Calculated properties

1. Ta2N [P-31m], Br migration by the interstitial mechanism, at the highest saddle for diffusion within the (001) plane, Br next to 6 Ta and 4 N: r²SCAN d_min(Br-Ta) 2.39 Å, d_min(Br-N) 2.67 Å, Br offset from the nearest ideal Ta position 1.85 Å, bromine hopping distance 1.25 Å